Calculated properties

## alpha-arsenic triselenide, copper interstitial, μi = μi(pure element) for every species
hybrid DFT (HSE06) results
remark: a lower state may be missing; not checked against measurements
ΔHf (EF = E_VBM + Eg/2): 0.11 eV
favoured charge state with the Fermi energy at the middle of the band gap: 1 e
energy of formation for net charge +1 with the electron chemical potential at the VBM: -0.92 eV
energy of formation for net charge -1 with the electron chemical potential at the VBM: 2.54 eV